Simulation summary

Formula  System  Functional  Remark  Bond dissociation energy at 0 K [eV]
gas-phase dissociation ZnCl(hfac) → ZnCl + hfac  hfac: hexafluoroacetylacetonato  B2GP-PLYP-D3(BJ)//ωB97X-D3(BJ)  not checked against measurements  4.44
gas-phase dissociation RuCp(SiH3)(CO) → RuCp(SiH3) + CO  -  B2GP-PLYP-D3(BJ)//ωB97X-D3(BJ)  not checked against measurements  3.21
gas-phase bond fission of CH2I2 yielding CHI2 + H  -  CCSD(T)//ωB97X-D3(BJ)  not checked against measurements  4.07
vapor-phase Ta(CF3)Cl4 splitting into neutral TaCl4 and CF3 fragments  -  ωB97M-V//ωB97X-D3(BJ)  not checked against measurements  2.11